DFT results

At the DFT (PBE) level, TiTaSi₂ [Immm] (ε_biax = +1% in the (010) plane) shows a density of states within about 0.2 eV of the Fermi energy of 0.505 states/eV per atom, a mean carrier speed at the Fermi energy of 5.355 10⁵ m/s, an E_strain of 3.360 meV atom⁻¹ and a mean in-plane stress σ∥ (positive = tensile) of 3.449 GPa.

According to r2SCAN meta-GGA, RuCu2Al [Fm-3m] has a density of states within about 0.2 eV of the Fermi energy of 0.579 states/eV per atom and a mean carrier speed at the Fermi energy of 3.946 10⁵ m/s.

According to DFT (PBE), TiRu [Pm3̄m] (fixed TiCo cell) has a density of states within about 0.2 eV of the Fermi energy of 0.264 states/eV per atom and a mean carrier speed at the Fermi energy of 7.392 10⁵ m/s.

At the DFT-LDA level, Ta₂NbN₃ [Cm] shows a density of states within about 0.2 eV of the Fermi energy of 0.057 states/eV per atom.

According to MS2, As [Pm-3m] (remark: doubtful) has a density of states within about 0.2 eV of the Fermi energy of 0.434 states/eV per atom.

According to DFT (PBE), Fe₆PtGe [P4/mmm] ([001] axis strained uniaxially by -2.4%) has a density of states within about 0.2 eV of the Fermi energy of 0.750 states/eV per atom, an electron spin polarization in an energy window around EF of -30.77 %, a max. atomic spin moment ms of 2.609 μB, an E_strain of 1.017 meV atom⁻¹ and an axial stress under uniaxial loading (tensile positive) of -1.127 GPa.

At the r2SCAN meta-GGA level, NiAs-type platinum monobismuthide shows a density of states within about 0.2 eV of the Fermi energy of 0.460 states/eV per atom and a mean carrier speed at the Fermi energy of 9.102 10⁵ m/s.

According to WC, theta-TaN [P-6m2] (at 9 GPa) has a density of states within about 0.2 eV of the Fermi energy of 0.035 states/eV per atom.

At the DFT (PBEsol) level, AgCu₃In₂ [Amm2] (+2.4% (001) biaxial strain, out-of-plane dimension fixed) shows a density of states within about 0.2 eV of the Fermi energy of 0.270 states/eV per atom and a mean in-plane stress σ∥ (positive = tensile) of 4.697 GPa.

At the DFT (PBE) level, LaPt₅ [P6/mmm] shows a density of states within about 0.2 eV of the Fermi energy of 0.717 states/eV per atom.

According to DFT (PBE), FeCo₂Ni [P4/mmm] has a density of states within about 0.2 eV of the Fermi energy of 1.183 states/eV per atom, a mean carrier speed at the Fermi energy of 2.634 10⁵ m/s, an electron spin polarization in an energy window around EF of -69.77 % and a max. atomic spin moment ms of 2.498 μB.

At the PBE+D3(BJ) level, 1T-nickel ditelluride [P3̄m1] shows a density of states within about 0.2 eV of the Fermi energy of 0.530 states/eV per atom and a mean carrier speed at the Fermi energy of 6.108 10⁵ m/s.